Calculated properties

| crystal | symmetry | method | ωp,mid/ωp,max (principal values) | flat-surface absorptance averaged over the solar spectrum [%] | visible light transmittance of a film 10 nm thick [%] | quasi-static Q_LSPR (−ε1/ε2) at 633 nm | reflectivity at 633 nm [%] | reflectance contrast between polarisations at 633 nm [points] |
|---|---|---|---|---|---|---|---|---|
| C1 Mo2 Si2 Y2 | C2/m, No. 12 | r2SCAN meta-GGA | 1 | 48 | 23 | 0.00 | 50 | 11 |
| Al4 Na1 Zn2 | Cmmm, No. 65 | r2SCAN meta-GGA | 0.88 | 26 | 9 | 0.12 | 70 | 9 |